Crystal & System & Method & Remark & Core-level Hf 4f7/2 binding-energy shift (relative to the substrate's own line) [eV] & Initial-state part of the Hf 4f7/2 shift (relative to the substrate's own line) [eV] & Final-state (screening) part of the Hf 4f7/2 shift (relative to the substrate's own line) [eV] \\
\hline
hydroxylated monoclinic HfO2(-111) surface (2.3 terminal OH/nm², 2.3 bridging OH/nm²) & surface Hf atom (bonded to 6 O, and to S of the adsorbate; 1.6 Å below the adsorbate-free surface's top heavy atom) beside intact adsorbed COS, coverage 0.76 × 10¹⁴ cm⁻² & r²SCAN ΔSCF on r²SCAN+rVV10 geometries & its lab check passed, but had no case like this; at best metastable, as a reacted form is lower; less sure for a transition metal in a compound & 0.16 & 0.12 & 0.04 \\